Simulation summary

- orthorhombic Ca<sub>2</sub>ZnNi<sub>2</sub> (Immm), +1.6% biaxial strain parallel to (100): HSE06 hybrid DFT lowest Γ-point phonon frequency excluding acoustic modes (imaginary reported as negative) 91.25 1/cm
- layered LiRhO<sub>2</sub>: DFT (PBEsol) lowest Γ-point phonon frequency excluding acoustic modes (imaginary reported as negative) 146.0 1/cm